We ran r²SCAN+D4 on a neutral V_{Cs} center in orthorhombic Zn3Cs2S4 [Ibam] (36-atom host supercell, chemical potentials taken from the elemental phases) (remark: doubtful: it includes the strain energy of another functional's geometry) and found that its formation energy is 3.86 eV.
When a neutral Cd_{Zn} center (site 3 of 3) in rhombohedral Zn3HgCd3S7 [R3m] (42-atom supercell) is calculated with r²SCAN, the mean outward shift of the defect site's first shell of neighbours is 0.158 Å and the largest shift of a host atom is 0.164 Å.
We ran r²SCAN+rVV10 on Ti3Nb2Al2 [R-3m] (remark: doubtful: it includes the strain energy of another functional's geometry) and found that its formation energy is -0.26 eV/atom.
When monoclinic YLaO4 [Cm] is calculated with MACE-MPA-0 (machine-learned potential), the bulk modulus is 137 GPa.
We ran PBEsol on a neutral Sb_{Ti} center (13-fold site) in hexagonal VTi6Sb2 [P-62m] (27-atom host supercell, chemical potentials taken from the elemental phases) and found that its formation energy is 1.57 eV.
When the (100) surface of BaMgAu2Ga [I-4m2] (6.6 Å film) is calculated with PBEsol, the work function is 3.28 eV.
When the (001) surface of NaPoSe2 [I41/amd] (11.9 Å film) is calculated with r²SCAN+SOC, the density of states within about 0.2 eV of the Fermi level is 0.230 states/eV per atom.
We ran PBEsol on a Fe_{Co} center (next to 6 Co, 2 Ge and 3 Si) in trigonal Co7Ge3Si [P3m1] (1 out of 21) and found that its density of states within about 0.4 eV of the Fermi level is 1.125 states/eV per atom, its spin polarisation near the Fermi level is -26.87 %, its net spin moment of the cell is 9.726 μB and its largest spin moment on one atom is 1.630 μB.
When a neutral Sc_{Cu} center in rhombohedral InCuPd2Sc4 [R-3m] (32-atom host supercell, chemical potentials taken from the elemental phases) is calculated with r²SCAN+SOC, the formation energy is 1.61 eV.
When a trigonal GaB2P2Sb(11-20) slab [P3m1] (slab thickness = 3.6 Å) is calculated with HSEsol, the theoretical band gap is 1.94 eV.
We ran LDA on a trigonal Zn6RuCa2(0001) slab [P-3m1] (slab thickness = 11.6 Å) and found that its density of states within about 0.2 eV of the Fermi level is 0.480 states/eV per atom.
We ran PBEsol on orthorhombic ZnNb4C2As [Amm2] and found that its volume is 14.1 Å³/atom.